DFT results

At the HSE06 level, CuBC<sub>4</sub>N<sub>4</sub> (P-43m) shows a calculated E<sub>g</sub>^dir of 4.98 eV. At the r2SCAN level, Cu<sub>3</sub>ScSe<sub>3</sub> (R-3) (gap: HSE06, wavelength: 589, thickness: 500) shows a calculated Kane parameter E<sub>p</sub> for the transition across the lowest direct bandgap of 0.10 eV. At the r2SCAN+U level, CaNiP2O7 (P-1) shows a thermal-conductivity-weighted median phonon mean free path Λ<sub>50</sub> at room temperature (Boltzmann transport, r2SCAN with Hubbard U) of 5.1 nm and a four-phonon contribution to the total scattering rate of heat-carrying phonons at room temperature (BTE, r2SCAN+U) of 14.6 %. At the HSE06 with spin-orbit coupling where it matters, at 300 K level, SrCaYRuO<sub>6</sub> (Pc) (remark: without spin-orbit coupling) shows a valence-band DOS effective mass m<sub>d</sub>* from HSE06 of 3.94 mₑ. According to r2SCAN, a (311)-oriented SnSe<sub>2</sub> surface (Fd-3m) has an E<sub>surf</sub> of 0.3 J m-2. At the r2SCAN's bands fitted to HSE06's (with spin-orbit coupling) level, Ba<sub>2</sub>SiTe<sub>4</sub> (P2<sub>1</sub>/m) shows a HSE06+SOC band gap of the bands used of 1.60 eV. According to r2SCAN, a (110)-oriented Ni<sub>6</sub>SiAs surface (Cmcm) (without spin polarization) has an E<sub>surf</sub> of 1.7 J m-2. At the HSE06 with spin-orbit coupling level, CuSbP<sub>2</sub>Se<sub>6</sub> (R-3) shows a ΔE<sub>g</sub> (smallest vertical gap minus band gap, HSE06 with SOC) of 0.18 eV and a HSE06 band gap reduction due to spin-orbit coupling of 0.04 eV. At the r2SCAN level, a (0001)-oriented Ta<sub>3</sub>N surface (P6<sub>3</sub>22) shows an E<sub>surf</sub> of 2.8 J m-2. According to Boltzmann equation in the hybrid HSE06, with Lu's mass set to 45, zircon-type LuVO<sub>4</sub> (I4<sub>1</sub>/amd) (temperature: 300, grain: 20, mass of: Lu, mass: 45.0) has a ⟨κ<sub>l</sub>⟩ (300 K, BTE, HSE06, one element assigned a different mass) of 9.27 W/(m K), a maximum directional κ<sub>lat</sub> at room temperature from the phonon BTE with HSE06 force constants and an artificial mass for one element of 10.97 W/(m K), a smallest eigenvalue of κ<sub>lat</sub> (HSE06, phonon BTE, T = 300 K, one element's mass altered) of 8.42 W/(m K), a phonon thermal conductivity anisotropy (highest/lowest direction) at room temperature from the Boltzmann equation in HSE06, with mass substitution on one element of 1.30, a directionally averaged lattice thermal conductivity of the isotopically pure crystal at room temperature from the Boltzmann transport equation using HSE06, with an altered atomic mass for one element of 9.28 W/(m K) and a HSE06-BTE average phonon linewidth normalized by frequency at room temperature with mass substitution on one element of 1.92 %. At the r2SCAN, from the optical spectrum level, Co<sub>2</sub>ZnSi (Fm-3m) shows a Drude plasma frequency of 4.72 eV. According to r2SCAN, Y<sub>3</sub>GaO<sub>6</sub> (Cmc2<sub>1</sub>) has an atomic volume of 13 Å³ per atom. According to r2SCAN+rVV10, InSiSe3 (P-31m) has a lattice thermal conductivity along the most conductive direction at room temperature (BTE, r2SCAN) of 4.27 W/(m K). At the r2SCANh level, CdBeSe<sub>2</sub> (Pna2<sub>1</sub>) shows an atomic volume of 22 Å³ per atom. According to PBEsol, Ni<sub>3</sub>InSnSe<sub>2</sub> (R-3m) has an atomic volume of 17 Å³ per atom. At the Boltzmann equation in r2SCAN, with Br's mass set to 20 level, Sr<sub>3</sub>GeBr<sub>2</sub> (C2/m) (temperature: 300, mass of: Br, mass: 20.0) shows a κ<sub>l</sub>,avg (300 K, BTE, r2SCAN, mass of one element modified) of 0.62 W/(m K), a lattice thermal conductivity along the most conductive direction at room temperature (BTE, r2SCAN, atomic mass of one element changed) of 0.76 W/(m K), a r2SCAN BTE phonon thermal conductivity κ<sub>ph</sub> in the direction of poorest heat conduction at room temperature, with one element assigned a different mass of 0.47 W/(m K), a ratio of maximum to minimum directional lattice thermal conductivity at room temperature from the Boltzmann transport equation with r2SCAN and an altered atomic mass for one element of 1.62, a mean phonon thermal conductivity of the isotopically pure crystal at room temperature from the Boltzmann transport equation in r2SCAN, with the mass of one element altered of 0.62 W/(m K) and a mean phonon Γ/ω at room temperature (r2SCAN BTE, atomic mass of one species altered) of 7.70 %. According to HSE06, tondiite (Cu<sub>3</sub>Mg(OH)<sub>6</sub>Cl<sub>2</sub>) (temperature: 300) (remark: without scattering by spins) has a lattice thermal conductivity along the most conductive direction at room temperature from the Boltzmann transport equation with HSE06 of 7.38 W/(m K), a mean lattice contribution to the thermal conductivity at room temperature with all elements monoisotopic (Boltzmann equation, HSE06) of 6.43 W/(m K), an a-axis lattice thermal conductivity at room temperature (BTE, HSE06) of 5.80 W/(m K), a bb component of the lattice thermal conductivity tensor at room temperature (BTE with HSE06 force constants) of 5.80 W/(m K) and a c-axis κ<sub>l</sub> at room temperature obtained by solving the BTE at the HSE06 level of 7.38 W/(m K). At the r2SCAN level, Sc2Mo (C2/m) shows a spin polarization of the current (negative for minority spin) of 0.00 %, a lowest intraband plasma frequency over all polarization directions of 2.18 eV, an intraband plasma frequency maximised over crystal directions of 2.70 eV, a resistivity × mean free path (ρλ) of 21.5 10⁻¹⁶ Ω m², a resistivity × electron MFP, best axis of 18.3 10⁻¹⁶ Ω m² and a highest ρλ among the transport axes of 27.1 10⁻¹⁶ Ω m². At the HSE06 level, HgGa4As4S (R3m) shows a calculated E<sub>g</sub>^dir of 1.03 eV, a calculated band gap including spin-orbit coupling of 0.92 eV, a ρ of 5.75 g/cm^3 and a decomposition energy ΔE<sub>d</sub> (compound minus competing phases) of 5 meV per atom. According to r2SCAN+rVV10, PbSn<sub>3</sub>Se<sub>4</sub> (Pm) has a bulk modulus of 32 GPa. At the r2SCAN level, PbHgSe (Cmme) (wavelength: 633, thickness: 10) shows a b* of -8, a C*<sub>ab</sub> of 8, a solar absorption efficiency of a flat surface of 50 %, a visible light transmission (VLT) at 10 nm film thickness of 17 %, a width of the photon-energy interval showing hyperbolic behaviour of 0.00 eV and a 633 nm reflectivity contrast between light polarizations of 7 points. At the r2SCAN level, Ba<sub>2</sub>CdGa<sub>7</sub> (P-4m2) shows a modulus of rigidity of 33 GPa and a tensile modulus of 83 GPa. According to r2SCAN, a (010)-oriented Mg<sub>4</sub>NiIn surface (Immm) (without spin polarization) has an E<sub>surf</sub> of 0.8 J m-2. At the a photodiode's simulation (drift-diffusion, with HSE06's gap and AMSET on r2SCAN's bands) level, TeS<sub>2</sub> (R-3m) shows a photodiode 3 dB bandwidth of 8.65 GHz, a bandwidth-efficiency product (BEP) of 8.65 GHz and a photocurrent density at saturation of 9526.4 A/cm².